Calculated properties

Within HSE06 + spin-orbit coupling, hole-type charge carriers in orthorhombic MgGaRhO4 in Imma is found to have an absolute Seebeck coefficient S(T = 600 K) at doping level N = 1e+18 cm⁻³ of 664 uV/K, an absolute Seebeck coefficient S(T = 600 K) at doping level N = 1e+19 cm⁻³ of 466 uV/K, an absolute Seebeck coefficient S(T = 600 K) at doping level N = 1e+20 cm⁻³ of 271 uV/K and an absolute Seebeck coefficient S(T = 600 K) at doping level N = 1e+21 cm⁻³ of 107 uV/K.